Simulation summary

SiGe5 in P-4m2 by r²SCAN+rVV10 -> volume 22 Å³/atom
Sn2VTa in I4mm, #107, 3 GPa by AM05 -> density of states within about 0.2 eV of the Fermi level 0.819 states/eV per atom, mean Fermi velocity 3.249 10⁵ m/s
In3PSb2 in P3m1, #156 by LDA -> volume 31 Å³/atom
Mg4Co2Fe in I4/mmm, #139 by BEEF-vdW -> volume 17 Å³/atom